Simulation summary

1. BaP10Si7 in P1, triclinic: SevenNet-0+D3(BJ) (machine-learned potential) bulk modulus K 54 GPa
2. Al3AsGa3N2P3 in Cm, monoclinic: PET-OMat-S+D3(BJ) (machine-learned potential) bulk modulus K 99 GPa
3. intermetallic Ti12Sn3Pb in Imm2, orthorhombic: PET-MAD-S 1.6 (machine-learned potential) bulk modulus K 103 GPa
4. intermetallic La3Y2 in R-3m, rhombohedral: PBEsol bulk modulus K 33 GPa
5. half-Heusler ZrNiGe in F-43m: PBEsol bulk modulus K 152 GPa
6. Co2NiPt2 in Amm2: EAM (force field) bulk modulus K 209 GPa
7. MgBeSnPbAs4 in I-4: r²SCAN bulk modulus K 57 GPa
8. intermetallic PtPd6Au2 in C2/m, monoclinic: PBEsol bulk modulus K 207 GPa
9. Ca4Po3Te in Pm-3m, cubic: GAM bulk modulus K 29 GPa
10. ZnBi2F12 in P-1: SevenNet-0+D3(BJ) (machine-learned potential) bulk modulus K 19 GPa
11. intermetallic HfZr2Ga2 in P4/mbm, tetragonal: SevenNet-l3i5 (machine-learned potential) bulk modulus K 123 GPa
12. Ge2Si in C222_1, orthorhombic: r²SCAN bulk modulus K 71 GPa